Within PBEsol0, cubic germanium monotelluride (remark: doubtful: the step to a band edge, which was taken from another method's bands, may not hold here) is found to have a computed band gap of 1.03 eV. As measured, GeTe (R3m) has an optical gap of 0.8 eV (crystalline, approximate absorption edge, probably Burstein-shifted above the true gap).

Within hybrid DFT (HSE06), Lu2PCl2Br (space group P2/m) (at the lattice parameters of Sc2PCl2Br) is found to have a computed band gap of 1.96 eV.

ordered In0.75Ga0.25Sb0.25As0.75 (space group Pm) was studied in WC, where its computed band gap equals 0.00 eV.

Within DFT (PBEsol), Ti4N4SO (space group Cm) is found to have a computed band gap of 1.72 eV.